First-principles data

PBEsol ΔSCF on r2SCAN+rVV10 geometries gives a surface Zn atom (bonded to 3 O, and to N of the adsorbate; 1.3 Å below the adsorbate-free surface's top heavy atom) beside reacted trisilylamine (split into H8NSi3 (on O and Zn) and H (on Zn)) on hydroxyl-covered wurtzite-type ZnO(0001) bearing 5.6 bridge-bonded OH groups per square nanometer (adsorbed at a surface density of 0.92 × 10¹⁴ per cm²) (remark: its lab check passed, but had no case like this; the slab has an unscreened polarization field; the slab's own field lowers the top's lines by roughly 0.2 eV against the substrate's; other products may be lower) a core-level Zn 2p3/2 binding-energy shift (relative to the substrate's own line) of 0.37 eV.

PBEsol ΔSCF on r2SCAN+rVV10 geometries gives a Zn atom (bonded to 2 C, and to 2 O of the surface) of intact adsorbed ZnEt2 on bare, unpassivated (-111) surface of the monoclinic polymorph of ZrO2 (adsorbed at a surface density of 0.75 × 10¹⁴ per cm²) (remark: not checked against measurements) a core-level Zn 2p3/2 binding-energy shift (relative to Zn bonded to 2 C in gaseous ZnEt2) of -2.18 eV.

PBEsol ΔSCF on r2SCAN+rVV10 geometries predicts that a Zn atom (in C2H5Zn; bonded to C, and to 2 O and Cu of the surface) of reacted ZnEt2 (split into C2H5Zn (on Cu and O) and C2H5O (with O from the slab, with no bond to the surface)) on bare Cu2O(111) (coverage 0.81 per nm²) (remark: not checked against measurements; another termination may be more stable; the surface is metastable, as it has a lower form; includes a rearrangement of the slab; other products may be lower) has a core-level Zn 2p3/2 binding-energy shift (relative to Zn bonded to 2 C in gaseous ZnEt2) of -1.46 eV.

PBEsol ΔSCF on r2SCAN+rVV10 geometries predicts that a surface Zn atom (bonded to 4 O; 2.6 Å below the adsorbate-free surface's top heavy atom) beside intact adsorbed (3-dimethylaminopropyl)dimethylindium on amorphous InGaZnO4 with 6.9 OH per nm² (coverage 0.86 per nm²) (remark: its lab check passed, but had no case like this; one small patch, and a learned potential made the glass; the surface is metastable, as it has a lower form; partly dissociated, with a bond stretched by over 18%; a bond of the surface opens) has a core-level Zn 2p3/2 binding-energy shift (relative to the substrate's own line) of -0.04 eV.